First-principles data

Within PET-MAD-S 1.6 (machine-learned potential), ordered W$_{0.5}$Mo$_{0.5}$Si$_{1.75}$Ge$_{0.25}$ (I4mm, No. 107) (under an applied pressure of 3 GPa) is found to have a min. optical phonon freq. at Γ (imag. as negative) of 152.3 cm-1.
Within DFT (LDA), ordered Al$_{0.25}$In$_{0.75}$P (Pm$\bar{3}$m, No. 221) is found to have a min. optical phonon freq. at Γ (imag. as negative) of 46.55 cm-1.
Within DFT-PBEsol, Ga4 N5 Y1 (I4/m, No. 87) (cell parameters taken from ScGa$_{4}$N$_{5}$) is found to have a min. optical phonon freq. at Γ (imag. as negative) of -97.79 cm-1.
Within N12, F6 Pd1 Sr1 (R$\bar{3}$, No. 148) is found to have a min. optical phonon freq. at Γ (imag. as negative) of 81.15 cm-1, a one-third of the trace of the high-frequency dielectric tensor of 2.414, a zero-frequency electronic refractive index (directional average) of 1.554 and an extraordinary minus ordinary refractive index of 0.026.
Within DFT-r2SCAN, KAg3HfSe4 (P-43m) is found to have a min. optical phonon freq. at Γ (imag. as negative) of 34.54 cm-1, a one-third of the trace of the high-frequency dielectric tensor of 4.760, a zero-frequency electronic refractive index (directional average) of 2.182 and an extraordinary minus ordinary refractive index of 0.000.
Cs2RbScF6 (Fm-3m) was studied in DFT-PBEsol, where its min. optical phonon freq. at Γ (imag. as negative) equals -56.18 cm-1, its one-third of the trace of the high-frequency dielectric tensor equals 2.324, its zero-frequency electronic refractive index (directional average) equals 1.524 and its extraordinary minus ordinary refractive index equals 0.000.
Within DFT-PBEsol, Ba1 S3 Sn1 (C2/m, No. 12) is found to have a min. optical phonon freq. at Γ (imag. as negative) of 45.81 cm-1.
Within DFT-PBEsol, PdNi2Al (P4/mmm) (at 5 GPa) is found to have a min. optical phonon freq. at Γ (imag. as negative) of 163.3 cm-1.
Within DFT-r2SCAN, Co5 Nb1 (Cmmm, No. 65) is found to have a min. optical phonon freq. at Γ (imag. as negative) of 147.3 cm-1.
Within DFT-r2SCAN, Ba2 F1 O3 Sc1 (P4/nmm, No. 129) (under uniaxial strain of -2.4% in the [001] direction, other dimensions fixed) is found to have a min. optical phonon freq. at Γ (imag. as negative) of 43.21 cm-1.
As1 I1 Li6 O5 (F$\bar{4}$3m, No. 216) was studied in SevenNet-l3i5 (machine-learned potential), where its min. optical phonon freq. at Γ (imag. as negative) equals 101.3 cm-1.
Within r²SCAN+D3(BJ)-ATM, RbZnInBr6 (P312) is found to have a min. optical phonon freq. at Γ (imag. as negative) of 45.48 cm-1, a one-third of the trace of the high-frequency dielectric tensor of 3.156, a zero-frequency electronic refractive index (directional average) of 1.776 and an extraordinary minus ordinary refractive index of -0.167.
Within DFT-PBEsol, Ag1 Al1 Ca1 Zn2 (Imm2, No. 44) is found to have a min. optical phonon freq. at Γ (imag. as negative) of 88.55 cm-1.
NbSnS2Se2 (P-6m2) (at 1 GPa) was studied in r²SCAN+D3(BJ), where its min. optical phonon freq. at Γ (imag. as negative) equals 16.27 cm-1.
Within DFT-PBEsol, Hf2 N6 Nb1 Zr3 (P3m1, No. 156) is found to have a min. optical phonon freq. at Γ (imag. as negative) of 79.20 cm-1.
Within PET-MAD-S 1.6 (machine-learned potential), Pb4 Se2 Sn1 Te3 (R3m, No. 160) is found to have a min. optical phonon freq. at Γ (imag. as negative) of 26.31 cm-1.